ordered Sr₂PtCd₃Al₃.₅Ga₀.₅ (space group I4̄2m) by MS1 (remark: doubtful: it includes the strain energy of another functional's geometry) => formation energy referenced to the P4̄m2 phases of Sr₂PtCd₃Ga₄ and Sr₂PtCd₃Al₄ -1.746 meV per atom